r2SCAN predicts that NaVTcS₃ in P1̄ has a mean atomic volume of 18 Å³/atom.